Computed values

We ran r2SCAN meta-GGA on LaCuSe2 (space group P21/c) and found that its rms displacement at 298 K (Se, a) is 0.095 Å, its rms displacement at 298 K (Se, b) is 0.088 Å and its rms displacement at 298 K (Se, c) is 0.092 Å. We ran r2SCAN+rVV10 on AsCa4NTe (space group Cmcm) and found that its rms displacement at 298 K (Ca, a) is 0.115 Å, its rms displacement at 298 K (Ca, b) is 0.104 Å, its rms displacement at 298 K (Ca, c) is 0.112 Å, its rms displacement at 298 K (As, a) is 0.104 Å, its rms displacement at 298 K (As, b) is 0.086 Å and its rms displacement at 298 K (As, c) is 0.106 Å. When ThCr2Si2-type Ir2Si2Sm is calculated with r2SCAN meta-GGA, the rms displacement at 298 K (Sm, c) is 0.065 Å, the rms displacement at 298 K (Sm, perpendicular to c) is 0.068 Å, the rms displacement at 298 K (Ir, c) is 0.063 Å, the rms displacement at 298 K (Ir, perpendicular to c) is 0.050 Å, the rms displacement at 298 K (Si, c) is 0.063 Å and the rms displacement at 298 K (Si, perpendicular to c) is 0.062 Å. When MnO6Sn2 (space group P42/mnm) is calculated with r2SCAN+U, the rms displacement at 298 K (Mn, c) is 0.047 Å, the rms displacement at 298 K (Mn, perpendicular to c) is 0.053 Å, the rms displacement at 298 K (Sn, c) is 0.047 Å, the rms displacement at 298 K (Sn, perpendicular to c) is 0.056 Å, the rms displacement at 298 K (O, c) is 0.061 Å and the rms displacement at 298 K (O, perpendicular to c) is 0.076 Å.